Task: estimate the r2SCAN shifted to the HSE06 gap result for orthorhombic RaCa$_{2}$(CO$_{3}$)$_{2}$F$_{2}$ [Cmcm].
Answer: n$_{a}$(589 nm) 1.67, n$_{b}$(589 nm) 1.54 and refractive index for 589 nm light polarised parallel to the c-axis 1.66

Q: What does r2SCAN+U shifted to the HSE06 gap give for triclinic CuMgMn$_{4}$O$_{8}$ (copper magnesium manganese oxide) [P1]?
A: The refractive index at 589 nm in a direction 9° from the b axis is 2.46, the 589 nm index of refraction with vibration direction approximately normal to (100) is 2.50 and the refractive index (589 nm, 38° from c) is 2.59.